Task: estimate the MS-PBEl result for Fe3CoPdMn in P3m1.
Answer: magnetic moment per atom 2.26 μB per atom

Q: What does LDA give for CuCaAs in P-6m2, hexagonal?
A: The formation energy is -0.82 eV atom⁻¹.

Task: estimate the rev-vdW-DF2 result for H2ZnF4 in C2/m.
Answer: formation energy -1.82 eV atom⁻¹

Q: What does MACE-MPA-0 (machine-learned potential) give for GaPd2Mn in I4/mmm, tetragonal (remark: without LO-TO splitting)?
A: The highest phonon wavenumber at q = 0 (without LO–TO splitting) is 207 1/cm.

Task: estimate the MACE-MPA-0 (machine-learned potential) result for CrLiK2H6 in P-3m1, trigonal.
Answer: lowest q = 0 optical phonon frequency ν_opt (minus sign if imaginary) 65.96 1/cm

Q: What does HSE06+D3(BJ) give for C24H12B2N4S4 in P-1, triclinic (0.5 GPa)?
A: The calculated energy gap is 1.27 eV.

Task: estimate the SG4 result for Ni2HfSi2 in I4/mmm, tetragonal (under uniaxial strain of -0.5% in the [110] direction).
Answer: atomic volume 13.2 Å³ per atom

Q: What does LDA give for C4H8N10O8 in P-1, triclinic (remark: doubtful)?
A: The directional harmonic mean hole mass ⟨1/mh*⟩⁻¹ is 3.746 m_0.

Task: estimate the HSE12s result for PtHfS2Se2 in Cm, monoclinic.
Answer: calculated energy gap 0.92 eV

Q: What does PET-OMAD-S (machine-learned potential) give for Al5InSb6 in Pm, monoclinic (biaxially strained by +0.5% in the (001) plane)?
A: The atomic volume is 30.2 Å³ per atom.

Q: What does r2SCAN give for Ba4AsS3 in Pm-3m (+2.4% biaxial strain in the (111) plane)?
A: The atomic volume is 34.9 Å³ per atom.

Q: What does PBEsol give for InAuMg2S4 in Amm2, orthorhombic?
A: The total energy with respect to the I-42m-ordered phase is 47.47 meV atom⁻¹.